Crystal; Space group; System; Method; Remark; Result
decomposition of surface-bound SiF2CH3 to surface-bound CH3 and SiF2 on silicon-terminated C54-TiSi2(111); -; -; harmonic transition-state theory on RPBE//rev-vdW-DF2; -; "log10(k_1/s⁻¹), forward step, T = 200 °C 4.6; log10(k_1/s⁻¹), forward step, T = 300 °C 5.9; log10(k_1/s⁻¹), forward step, T = 400 °C 6.8; log10(k_rev/s⁻¹) at 300 °C, per site at unit coverages 9.5"
monoclinic HfO2; P21/c; interstitial F, net spin 1 μB at charge 0 and 0 μB at charge -1, in a metastable form at charge -1; r²SCAN; this method missed its lab check; "(0/1-) acceptor level above the valence band 1.01 eV; (0/1-) acceptor level below the conduction band 3.58 eV"
rearranged form of amorphous SiO2 with F, after adsorbing 0.7 HF per nm²; -; removal of one surface atom as SiF4(g), 1.45 nm² cell; rev-vdW-DF2//r2SCAN+rVV10; "not checked against measurements; a rebuilt layer, which a real surface needn't reach; an upper bound; one patch of a glass that a learned potential made"; E_rem, lowest value among the sites found, any ligands sourced from the surface 5.98 eV
amorphous In-Zn oxide (In:Zn = 2:1); -; "O atom (bonded to 2 In and 2 Zn; 2.76 Å from the defect) at an O vacancy holding two H (charge 0; as two H on metals; the missing O was bonded to 2 In and 2 Zn; nearest metals In at 2.1 Å, Zn at 2.2 Å, Zn at 2.3 Å, In at 2.3 Å and Zn at 3.3 Å)"; r²SCAN; "such values missed their lab check; a learned potential made the glass; the sign means little, as η is near 1"; "electric quadrupole coupling constant C_Q of the O-17 nucleus 1.52 MHz; asymmetry η_Q of the quadrupole coupling tensor 0.91"